Calculations on AuCsTe [P6_3/mmc] with r2SCAN+rVV10 yield a calculated density of 7.09 g/cc, a decomposition energy (negative if stable) of 25 meV atom⁻¹, an E_coh per atom of 3.13 eV per atom and a N(EF) of 0.02 per eV per atom. With r2SCAN+U, we obtain for Ni7O8 [P2_1/m] a calculated density of 6.31 g/cc and a decomposition energy (negative if stable) of 51 meV atom⁻¹. With r2SCAN+rVV10, we obtain for PdCs2Br4 [Cmce] a calculated density of 4.59 g/cc, a decomposition energy (negative if stable) of -1 meV atom⁻¹ and an E_coh per atom of 3.09 eV per atom. Calculations on KAsTe2 [C2/c] with r2SCAN yield a calculated density of 3.90 g/cc, a decomposition energy (negative if stable) of 41 meV atom⁻¹ and an E_coh per atom of 2.57 eV per atom. Calculations on Fe3O4 [Cmmm] with r2SCAN yield a calculated density of 5.20 g/cc, a decomposition energy (negative if stable) of 52 meV atom⁻¹ and an E_coh per atom of 5.21 eV per atom. Experimentally, Fe3O4 (cubic, Fd-3m) has a density of 5180 kg/m³ (293 K). Experimentally, Fe3O4 (rhombic) has a cohesive energy of 4.9518 eV per atom (0 K). With r2SCAN, we obtain for CaBe3O4 [Ama2] a calculated density of 2.83 g/cc and an E_coh per atom of 6.08 eV per atom. Calculations on VCuK2S4 [Fddd] with PBE yield a calculated density of 2.58 g/cc, a decomposition energy (negative if stable) of 15 meV atom⁻¹ and an E_coh per atom of 3.89 eV per atom. Calculations on Ga2NiLa5 [Fmmm] with r2SCAN yield a calculated density of 6.53 g/cc, a decomposition energy (negative if stable) of 30 meV atom⁻¹, an E_coh per atom of 4.16 eV per atom and a N(EF) of 0.90 per eV per atom. Calculations on Cu2PbSr2O5 [Cm] with r2SCAN yield a calculated density of 6.88 g/cc, a decomposition energy (negative if stable) of 51 meV atom⁻¹ and an E_coh per atom of 4.59 eV per atom. Calculations on Pd2TiIn [Fm-3m] with r2SCAN yield a calculated density of 9.51 g/cc, a decomposition energy (negative if stable) of -33 meV atom⁻¹, an E_coh per atom of 4.44 eV per atom and a N(EF) of 0.84 per eV per atom. With r2SCAN+rVV10, we obtain for CrThO10I2 [P2_12_12_1] a calculated density of 5.69 g/cc, a decomposition energy (negative if stable) of -48 meV atom⁻¹ and an E_coh per atom of 4.59 eV per atom. With r2SCAN, we obtain for Fe4NaO2N3 [Cmc2_1] a calculated density of 4.45 g/cc and an E_coh per atom of 4.69 eV per atom.